DFT results

Li4CuNCl2 (Immm), (100) surface, 9.0 Å film
functional: DFT (r2SCAN)
vacuum work function: 3.1 eV

Na2ZnO2 (P21/c), neutral Na vacancy (site 2 of 2), 40-atom cell, from the pure elements
functional: SevenNet-l3i5 (machine-learned potential)
formation energy: 2.1 eV